First-principles data

harmonic transition-state theory on r2SCAN+rVV10//rev-vdW-DF2 predicts that the reaction CH3C(O)O* + O* → CH2C(O)O* + OH* on Ru(0001) (remark: the same calculation in rev-vdW-DF2 missed its lab check on barriers; the barrier may be too low, as DFT didn't follow the whole path) has a log10 of the forward rate constant in s⁻¹ at 200 °C, per site at unit coverages of -8.4, a log10 of the forward rate constant in s⁻¹ at 300 °C, per site at unit coverages of -4.7, a log10 of the forward rate constant in s⁻¹ at 400 °C, per site at unit coverages of -2.1 and a log10(k_rev/s⁻¹) at 300 °C, per site at unit coverages of 2.2.